Within DD-PBE0 on r2SCAN geometries, an extra Mn atom in fluorosilicate glass (SiOF) with 7% F (charge state q = +2, electron chemical potential at midgap, average over the cells' most stable sites) (remark: not checked against measurements; the glass is a bond-switching model) is found to have a formation energy with μ_Mn set to the energy of an isolated Mn atom of -2.21 eV.